formula; symmetry; case; functional; lattice thermal conductivity [W/(m K)]; isotopically pure lattice thermal conductivity [W/(m K)]; lattice thermal conductivity in 100 nm grains [W/(m K)]; lattice thermal diffusivity [mm²/s]; isochoric heat capacity [MJ/(m³ K)]; heat capacity weighted anharmonic linewidth percent of frequency
RbGd3F10; P63mc; at 300 K; r2SCAN; 1.6; 1.6; 1.3; 0.64; 2.51; 3.7
Sr₄PtO₆; R3̄c, rhombohedral; at 600 K; r2SCAN; 2.0; 2.0; 1.7; 0.75; 2.66; 4.2